Computed values

HSE run on c-boron nitride, La-for-B substitution (LaB), charge +2 (remark: from a small supercell, whose images affect the defect strongly) finished: d(La–N) to the closest N atom = 1.87 Å, bond-stretching force constant k between La and its nearest N neighbor = 28.1 eV/Å², La–N distance (2nd to 4th nearest N atoms) = 2.03 Å, La–N stretching force constant for the 2nd to 4th nearest N atoms = 21.1 eV/Å²